Calculated properties

gallium diffusion via O–Si⁴⁺–O around site 18 in SiO2/Si(110) interface model E with net charge +1 (∠Si–O–Si = 146° and 124°) | r2SCAN (VASP, relaxed, arrangements: 3) | formation energy relative to the atom in crystalline Si and a host with the same charge 2.84 eV
P diffusion along Si⁴⁺–O–Si⁴⁺ in a-SiO2 (model F, site 24, ∠Si–O–Si = 131°, q = +1) | hybrid DFT (HSE06) | formation energy relative to the atom in crystalline Si and a host with the same charge -0.36 eV